DFT results

[DFT (r2SCAN)] alpha-BeO, missing oxygen atom neighboring a missing oxygen atom, energetically preferred configuration in each charge state (remark: not checked against measurements): ε(0/1+) − Ev = 3.41 eV, pressure derivative of the (+1/0) level position above the valence-band maximum = -21 meV/GPa, pressure coefficient of EC − ε(+1/0) = 70 meV/GPa
[r2SCAN with HSE06 band edges] MgAl₂O₄ spinel (Fd-3m), nitrogen incorporated on the oxygen sublattice (remark: an unsure finite-size correction; the carriers may be the host's own; a charge may not be stable; the host's gap may be too narrow; this method missed its lab check): ε(3+/4+) − Ev = 0.64 eV, Ec − ε(3+/4+) = 6.55 eV, ε(2+/3+) − Ev = 0.79 eV, Ec − ε(2+/3+) = 6.40 eV
[DFT (r2SCAN)] baddeleyite (ZrO₂), palladium incorporated on the zirconium sublattice, energetically preferred configuration in each charge state (remark: not checked against measurements): ε(2-/1-) − Ev = 1.80 eV, pressure derivative of the (-1/-2) level position above the valence-band maximum = 4 meV/GPa, pressure coefficient of EC − ε(-1/-2) = -3 meV/GPa
[hybrid DFT (HSE06)] Al on S's site in free-standing monolayer 2H-MoS2 (remark: such values missed their lab check): ε(2-/1-) − Ev = 2.68 eV, Ec − ε(2-/1-) = -0.46 eV, Fermi-level position of the -1/-2 charge-state transition, with the vacuum level as zero = -3.70 eV
[DD-r2SCAN] wurtzite AlN (P63mc), Hf on Al's site next to a vacancy of Al, in its lowest form at each charge (remark: not checked against measurements): acceptor ionization energy (1-/0) = 2.58 eV, pressure derivative of the (0/-1) level position above the valence-band maximum = 0 meV/GPa, pressure coefficient of EC − ε(0/-1) = 44 meV/GPa
[DD-r2SCAN] β-Ga₂O₃ (C2/m), osmium incorporated on the gallium sublattice, energetically preferred configuration in each charge state (remark: not checked against measurements): ε(1+/2+) − Ev = 2.50 eV, pressure derivative of the (+2/+1) level position above the valence-band maximum = -3 meV/GPa, pressure coefficient of EC − ε(+2/+1) = 47 meV/GPa
[hybrid DFT (HSE06)] HfZrO₄ (Cmmm), tungsten incorporated on the hafnium sublattice (remark: spin-orbit coupling matters here, and is left out; less sure for a partly filled d or f shell; the host's gap may be too narrow): ε(1+/2+) − Ev = 3.04 eV, Ec − ε(1+/2+) = 2.28 eV, ε(0/1+) − Ev = 3.64 eV, donor ionization energy (0/1+) = 1.68 eV, acceptor ionization energy (1-/0) = 4.13 eV, Ec − ε(1-/0) = 1.19 eV
[DFT (r2SCAN)] m-HfO₂, molybdenum incorporated on the hafnium sublattice, total spin moment of 1 μB in the -3 charge state and 0 μB in the -4 charge state, with a metastable structure in the -3 charge state (remark: one charge is never the lowest (negative U); one charge would lose its carrier to a band; this method missed its lab check): ε(4-/3-) − Ev = 4.74 eV, Ec − ε(4-/3-) = -0.15 eV